Calculated properties

B incorporated on the Ge sublattice in GeN₄Si₂ (#122) (1 in 4) was studied in GGA-PBE, where its net spin moment of the cell equals 1 μB and its largest spin moment on one atom equals 0.064 μB.
As incorporated on the Se sublattice (site 2 of 2) in 2H ε-GaSe (under -0.75% of biaxial strain in the (0001) plane, 1 in 16) was studied in PBE+D4 (remark: doubtful), where its net spin moment of the cell equals 0.212 μB and its largest spin moment on one atom equals 0.053 μB.
Within GGA-PBE, Sn incorporated on the Si sublattice in epsilon-FeSi (#198) (1 in 16) (remark: doubtful: the moment doesn't fit the electron count, so bands are partly filled on this k-mesh) is found to have a net spin moment of the cell of 14.59 μB and a largest spin moment on one atom of 1.185 μB.
Within mBJ, Li incorporated on the Zn sublattice in BeO₂Zn (#156) (1 in 9) is found to have a net spin moment of the cell of 1 μB and a largest spin moment on one atom of 0.130 μB.
Br substituting for S (site 2 of 4) in Mo3VS8 (P-6m2) (4.17% Br) was studied in PBE+D3(BJ), where its net spin moment of the cell equals 0.001 μB and its largest spin moment on one atom equals 0.000 μB.
Fe incorporated on the Ir sublattice in IrRu₃ (#164) (25% Fe) was studied in r²SCAN, where its net spin moment of the cell equals 2.556 μB, its largest spin moment on one atom equals 2.953 μB, its density of states within about 0.4 eV of the Fermi level equals 0.871 states/eV per atom and its spin polarisation near the Fermi level equals -3.83 %.
Within GGA-PBE, neutral Ta on the Co site in Co₄NbTa (#216) (24-atom cell) (remark: doubtful) is found to have a net spin moment of the cell of 0.029 μB.
Neutral Sb on the Te site (site 2 of 5) in Ge₂Sb₂Te₅ (#8) (36-atom cell) was studied in DFT-LDA (remark: doubtful), where its net spin moment of the cell equals 0.395 μB and its largest spin moment on one atom equals 0.094 μB.
A neutral In vacancy (site 1 of 4) in In₄S₂SeTe (#156) (32-atom cell) was studied in vdW-DF-C09 (remark: doubtful), where its net spin moment of the cell equals 0.111 μB and its largest spin moment on one atom equals 0.048 μB.
Within r²SCAN, N incorporated on the O sublattice (site 1 of 4) in HfO₈Si₂Zr (#115) (6.25% N) is found to have a net spin moment of the cell of 0.999 μB and a largest spin moment on one atom of 0.590 μB.
Within r²SCAN, a neutral Fe vacancy in FeKSe₂ (#5) (32-atom cell) is found to have a net spin moment of the cell of 2 μB and a largest spin moment on one atom of 3.346 μB.
Cd substituting for Ga in GaAlN2 (P3m1) (1 in 9) was studied in GGA-PBE, where its net spin moment of the cell equals 0.928 μB and its largest spin moment on one atom equals 0.134 μB.